C dangling bond back-bonded to three Si atoms near the interface of SiO2 on the polar faces of 4H-SiC (model 3), 0.8 Å into the 4H-SiC from interface 2, the C face, (000-1), of 4H-SiC against SiO2, total charge 0, reaction: C• + H2 → C-H + H by r²SCAN (remark: one path at one site in one model; the same calculation in HSE06 missed its lab check) => EIS − E(DB⁰) − E(H2, gas) 0.18 eV, transition-state energy relative to the isolated neutral dangling bond and gas-phase H2 0.39 eV, ΔEFS vs. DB⁰ + H2(g) 0.21 eV, reaction energy at infinite separation of reactants and products 0.20 eV
threefold-coordinated C with one dangling bond and three C neighbours, near the SiO2/diamond(111) interface, 0.7 Å into the diamond from interface 1, total charge 0, reaction: C• + H2 → C-H + H by RPBE (remark: one path at one site in one model; not checked against measurements) => EIS − E(DB⁰) − E(H2, gas) 0.33 eV, transition-state energy relative to the isolated neutral dangling bond and gas-phase H2 0.91 eV, reaction energy at infinite separation of reactants and products 0.29 eV